a-In–Ga–Zn–O with cation ratio In:Ga:Zn = 3:1:1, In atom (bonded to 6 O at 2.10 to 2.31 Å), defect-free, melt-quenched sample 8 by r²SCAN with semicore states (remark: such values missed their lab check, which had only other elements; a learned potential made the glass) => quadrupole coupling C_Q of ¹¹⁵In -264 MHz